First-principles data

K2Na2PdPtAs4 (space group C2/m)
functional: r2SCAN
remark: doubtful
CBM effective mass: 0.29 m0

TaGaOCl4 (space group C2), sheet, 2-layer slab
functional: r2SCAN
CBM effective mass: 0.78 m0

AgNCO (space group P21/m), sheet, 3 layers
functional: HISS
CBM effective mass: 0.95 m0

YMoN3 (space group P21/m)
functional: PBEsol
CBM effective mass: 0.79 m0

Cd8SeTe7 (space group Pmm2)
functional: r2SCAN
CBM effective mass: 0.09 m0

CaCoF4 (space group I41/a)
functional: PBEsol
remark: doubtful
CBM effective mass: 7.19 m0

Rb2IBrF2 (space group Cmcm)
functional: r²SCAN-L
CBM effective mass: 1.01 m0

HfZrS3Se (space group C2/m), sheet, 2 layers
functional: LDA
CBM effective mass: 0.36 m0